Simulation summary

Calculations on a neutral As vacancy in In4P3As in I-42m (32-atom cell, from the pure elements) with MACE-MPA-0 (machine-learned potential) yield a ΔE_f of 2.10 eV.
With MACE-MPA-0+D3(BJ) (machine-learned potential), we obtain for neutral interstitial Al in CuAu-ordered Al0.5In0.5As (+2.4% biaxial epitaxial strain on (001) (ordered-phase indexing), 32-atom simulation cell, elemental phases as reference) a ΔE_f of 1.81 eV.
With PET-OMat-S (machine-learned potential), we obtain for a neutral In-site vacancy in ordered In0.25Ga0.5Al0.25As in P-4m2 (vs. pure elements, 64 atoms/cell) a ΔE_f of 2.31 eV.
Calculations on the neutral Li interstitial in A-La2O3 (30-atom supercell at +1% equibiaxial strain parallel to (0001), O-rich growth conditions) with MACE-MPA-0 (machine-learned potential) yield a ΔE_f of 0.56 eV.
With PET-OMAD-S (machine-learned potential), we obtain for a neutral La-site vacancy (site 5 of 6) in InLa6Mg in Cm (vs. pure elements, 24 atoms/cell) a ΔE_f of 0.85 eV.
Calculations on a neutral Sb-site vacancy in ordered InAs0.5Sb0.5 in P3m1 (36-atom supercell at +1% equibiaxial strain parallel to (0001), pure elements as reservoirs) with revPBE (remark: doubtful: it includes the strain energy of another functional's geometry) yield a ΔE_f of 1.57 eV.
With r2SCAN meta-GGA, we obtain for a neutral La-site vacancy in NbLaBa2O6 in C2/m (vs. pure elements, 40 atoms/cell) a ΔE_f of 12.43 eV.
With GGA-PBEsol, we obtain for neutral interstitial W in ordered W0.25Mo0.75S2 in P-6m2 (vs. pure elements, 48 atoms/cell) (remark: doubtful: it includes the strain energy of another functional's geometry) a ΔE_f of 5.53 eV.
Calculations on a neutral S vacancy in GdS in Fm-3m (32-atom cell, Gd-rich) with PET-OMat-S (machine-learned potential) (remark: not the ground state) yield a ΔE_f of 0.36 eV.
With DFT-LDA, we obtain for a neutral In-site vacancy in ordered In0.5Ga0.5S in P-6m2 (vs. pure elements, 32 atoms/cell) (remark: doubtful: it includes the strain energy of another functional's geometry) a ΔE_f of 2.90 eV.
Calculations on a neutral N interstitial in AlB2N3 in Cmc21 (48-atom cell, from the pure elements) with PBE+D3(BJ) (remark: doubtful: it includes the strain energy of another functional's geometry) yield a ΔE_f of 3.87 eV.
With GGA-PBE, we obtain for a neutral P-on-Ga antisite (site 4 of 4) in Ga4In2PSb5 in Pm (vs. pure elements, 24 atoms/cell) a ΔE_f of 1.60 eV.